Compound	Case	Functional	Remark	Initial-state contribution to the Zn 1s binding energy shift from the average over Zn atoms in the defect-free film [eV]	Initial-state Zn 1s core-level binding energy shift relative to the same atom in the defect-free structure [eV]
amorphous Ga-Zn-O with Ga:Zn = 1:5	Zn atom (bonded to 4 O; 3.86 Å from the defect) at interstitial H (charge -1; as a hydroxyl; nearest metals Zn at 2.5 Å, Zn at 2.5 Å, Zn at 3.3 Å, Zn at 3.4 Å and Zn at 3.6 Å)	DFT (r2SCAN)	not checked against measurements; a learned potential made the glass; it may ionize in a larger cell; metals trap two of the electrons, and in HSE06 such forms are almost never as stable as charge +1; without the cell's charged background, about 0.2 eV higher per unit of positive charge; with the core hole its sign may differ	-0.28	0.02
a-In–Ga–Zn–O with cation ratio In:Ga:Zn = 1:1:2	Zn atom (bonded to 4 O; 3.57 Å from the defect) at an O vacancy holding one H (charge -1; as H on metal; the missing O was bonded to 1 In, 1 Ga and 2 Zn; nearest metals In at 2.0 Å, Zn at 2.0 Å, Zn at 2.1 Å, Ga at 2.2 Å and Zn at 3.4 Å)	DFT (r2SCAN)	not checked against measurements; a learned potential made the glass; metals trap two of the electrons, and in HSE06 such forms are almost never as stable as charge +1; without the cell's charged background, about 0.2 eV higher per unit of positive charge; with the core hole its sign may differ	-0.14	0.07